First-principles data

r²SCAN+rVV10 run on T-phase (P42/nmc) ZrO2 (101) film with 6 layers of metal ions and vacuum on both sides, indexed on a 3.6 × 3.6 × 5.2 Å cell, with 2 H2O taken up on each face, doped with 1 La for Zr and 1 interstitial H per 45 Å² cell, dopants in the middle layers (remark: not checked against measurements; sensitive to the arrangement of H) finished: size of the change in the vacuum-level discontinuity caused by doping = 0.59 eV